Computed values

MACE-MPA-0 (machine-learned potential) gives Sb replacing P in Mg3Pb3P2TeO14 (space group P321) (1 in 4) a substitutional energy of 5.03 eV.